First-principles data

Within r2SCAN, cubic tin tungstate is found to have a r2SCAN-calculated gap in the absence of spin-orbit effects of 3.97 eV. In the lab, it shows an optical gap of 2.91 eV (β, powder, microcubes). Within r2SCAN, rhombohedral CeOI2 (R3m, #160) is found to have a r2SCAN-calculated gap in the absence of spin-orbit effects of 0.32 eV. Within r2SCAN, rhombohedral RbH3Cl4 (R-3c, #167) is found to have a r2SCAN-calculated gap in the absence of spin-orbit effects of 6.35 eV. orthorhombic Li3CaP2 (Immm, #71) was studied in r2SCAN, where its r2SCAN-calculated gap in the absence of spin-orbit effects equals 1.16 eV. Within r2SCAN, Bi3ScS6 (P21/m) is found to have a r2SCAN-calculated gap in the absence of spin-orbit effects of 1.20 eV. Within r2SCAN, triclinic C14H22N2NiO4S4 (P-1, #2) is found to have a r2SCAN-calculated gap in the absence of spin-orbit effects of 1.34 eV. monoclinic LaTa3O9 (C2/m, #12) was studied in r2SCAN, where its r2SCAN-calculated gap in the absence of spin-orbit effects equals 2.86 eV. As measured, LaTa3O9 (perovskite) has a band gap of 3.87 eV. Within r2SCAN, hexagonal Sr3(BO3)P (P63/mmc, #194) is found to have a r2SCAN-calculated gap in the absence of spin-orbit effects of 2.57 eV.